## SiP2O6F2 (space group P-3, No. 147), under biaxial strain of -0.75% in the (0001) plane
r2SCAN+D3(BJ) results
me*: 0.54 m₀

## Ga2Al2PAs3 (space group P3m1), +1% uniaxial strain along [0001]
DFT-PBEsol results
remark: doubtful
me*: 0.08 m₀

## NaCaCoH6 (space group F-43m, No. 216)
DFT-PBEsol results
me*: 0.67 m₀

## Hg3Be2S5 (space group R3m, No. 160), uniaxial strain ε = -1% along [0001]
DFT-r2SCAN results
me*: 0.12 m₀

## C6H12O6Re2S2 (space group P-1), at 8 GPa
r2SCAN+rVV10 results
remark: doubtful
me*: 1.95 m₀

## barium aluminum niobate (space group Fm-3m, No. 225), +2% biaxial strain in (111), no Poisson relaxation
LAK results
remark: doubtful: the result may have an error that comes from the set-up or the analysis
me*: 1.21 m₀

## Bi6O8S (space group R-3)
DFT (LDA) results
me*: 0.37 m₀

## germanium(IV) fluoride (space group C2/c, No. 15)
DFT (LDA) results
me*: 0.64 m₀

## germyl chloride (space group Cmc21, No. 36), P = 1 GPa
r2SCAN+D3(BJ)-ATM results
me*: 0.53 m₀

## gamma-Si3N4 (space group Fd-3m), -1.6% uniaxial strain along [110]
DFT-HSE06 results
remark: doubtful: the differences between the cells may be largely numerical noise or rounding
me*: 0.37 m₀
measured: Si3N4 (amorphous): electron mass = 0.5 m_e (film, approximate value)

## C26H8F4N4S2 (space group P21/c, No. 14), P = 1 GPa
rVV10 results
remark: doubtful: the cell isn't fully relaxed
me*: 1.59 m₀

## ZnSiO3 (space group R32), -0.5% biaxial strain in the (0001) plane
DFT-r2SCAN results
me*: 0.34 m₀

## CO2-III (space group Cmce)
LMBJ results
me*: 2.60 m₀

## Ba2HfS4 (space group Pbam, No. 55)
DFT-r2SCAN results
me*: 0.54 m₀

## C6H5I2N (space group P212121, No. 19), under biaxial strain of +1% in the (010) plane
r2SCAN+D3(BJ) results
me*: 1.89 m₀

## CsNa2As (space group R-3m)
rMGGAC results
me*: 0.22 m₀

## NaAlSiS4 (space group I-4), on the lattice of AgAlSiS4
DFT-r2SCAN results
me*: 0.77 m₀

## LiAgIn2Se4 (space group I-4, No. 82), +2% biaxial strain in (100), no Poisson relaxation
GLLB-SC results
me*: 0.16 m₀

## MgHg4S3Se2 (space group R3m, No. 160)
HSE12 results
me*: 0.07 m₀

## CdSiBr6 (space group R-3, No. 148)
DFT-r2SCAN results
me*: 0.35 m₀

## monoclinic digallium triselenide, +5.4% shear deformation between [100] and [010]
DFT-PBEsol results
me*: 0.13 m₀

## BaCu2TiS4 (space group I222, No. 23)
SCAN results
me*: 1.00 m₀

## triclinic magnesium pyrovanadate
DFT-r2SCAN results
remark: doubtful
me*: 6.31 m₀

## AgNa2VSe4 (space group I-42m, No. 121), fixed KNa2VSe4 cell
DFT-PBEsol results
me*: 0.42 m₀